Calculated properties

| Compound | Symmetry | Method | Effective mass of electrons [m0] |
|---|---|---|---|
| Cu2MgGeTe4 | I-42m | LMBJ | 0.35 |